DFT results

[r²SCAN] elemental silicon (space group Fd-3m, cubic), cleavage fracture on a (111) plane decorated with Ga_Si substitutional defects, 1 Ga per 4 primitive in-plane unit cells (planar density 1.95 × 10¹⁴ cm⁻²), electrically neutral cell, fracture plane between layers initially 2.36 Å apart (remark: on a k-mesh that may miss the band edges): calculated band gap (at a rigid opening of 0.25 Å) = 0.00 eV, calculated band gap (at a rigid opening of 0.45 Å) = 0.00 eV, calculated band gap (at a rigid opening of 0.6 Å) = 0.00 eV, calculated band gap (at a rigid opening of 0.65 Å) = 0.00 eV, calculated band gap (at a rigid opening of 0.9 Å) = 0.00 eV, calculated band gap (at a rigid opening of 1.4 Å) = 0.00 eV